Computed values

Compound; Method; Remark; Result
cubic HfN (100) on a tetragonal V3B2 (100) substrate; r2SCAN+rVV10; -; "work of separation 3.61 J/m²; shortest distance across 1.98 Å; contact potential -1.39 eV"
hcp Er (0001) on an InSe (0001) (P6_3/mmc) substrate; r2SCAN+rVV10; this method failed a lab check: work of separation; work of separation 2.10 J/m²
bilayer Pd2SbTe2; r2SCAN+rVV10; this method failed a lab check: work of separation; work of separation 0.594 J/m²
hexagonal WS2 (0001) on a tetragonal SnO2 (101) substrate; r2SCAN+rVV10; -; "work of separation 0.45 J/m²; shortest distance across 2.90 Å; interface dipole -0.64 eV"
W (110)/MgF2 (101) interface; r2SCAN+rVV10; this method failed a lab check: a work of adhesion's change between two substrates; "work of separation 0.76 J/m²; work of adhesion (at most twice the metal's surface energy) 0.76 J/m²; contact angle 144 degrees"
α-V2C (010) on a cubic Ca3SnO (110) substrate; r2SCAN+rVV10; this method failed a lab check: work of separation; work of separation 1.71 J/m²
trigonal CaMg2N2 (0001) on a trigonal CaMg2Bi2 (0001) substrate; r2SCAN+rVV10; -; "work of separation 0.96 J/m²; shortest distance across 2.12 Å; interface dipole -0.98 eV"
CuZn (110)/TaB (101) interface; r2SCAN+rVV10; -; "work of separation 3.45 J/m²; work of adhesion (at most twice the metal's surface energy) 3.23 J/m²; contact angle 0 degrees; spacing 1.45 Å"